At the DFT (r2SCAN) level, Cd2HgTe3 (Cmc21, No. 36) shows a shear modulus of 14 GPa and a Young's modulus E of 37 GPa.
At the DFT-PBEsol level, Y2Ge5 (Pmmn, No. 59) shows a shear modulus of 53 GPa and a Young's modulus E of 130 GPa.
According to DFT (r2SCAN), Bi2O2(SO4) (C2/c) has a shear modulus of 40 GPa and a Young's modulus E of 106 GPa.
At the DFT (r2SCAN) level, SnMg2SiN4 (Pmn21, No. 31) shows a shear modulus of 85 GPa and a Young's modulus E of 217 GPa.